Simulation summary

r2SCAN run on Ti2AlC (P63/mmc), MAX phase, uniaxial tension along [10-10], all other stress components relaxed finished: d(Ti–C) of the most stretched bond at tensile strain ε = 0% = 2.103 Å, d(Ti–C) of the most stretched bond at tensile strain ε = 1% = 2.115 Å, d(Ti–C) of the most stretched bond at tensile strain ε = 2.5% = 2.134 Å, d(Ti–C) of the most stretched bond at tensile strain ε = 5% = 2.169 Å, d(Ti–C) of the most stretched bond at tensile strain ε = 7.5% = 2.208 Å, d(Ti–C) of the most stretched bond at tensile strain ε = 10% = 2.247 Å